Simulation summary

Q: What does r²SCAN+D4 give for Sb2Te3 (Pmm2)?
A: The net spin moment is 0.00 μB/atom.